Computed values

cubic pyrochlore Ca₂Ta₂O₇
functional: HSE
electronic dielectric constant: 4.13
optical index n: 2.03
birefringence magnitude: 0.000
below-gap reflectance: 0.116
αe: 17.3 Å³ per formula unit